Computed values

Compound & Symmetry & Case & Theory & Mean distance to the closest neighbouring atom [angstrom] & Average of the 4 shortest interatomic distances from the S site [angstrom] \\
\hline
ordered Mg$_{0.5}$Cd$_{0.5}$S & P3m1, No. 156 & on the lattice of MgCdSe2 & PBEsol & 2.591 & 2.605 \\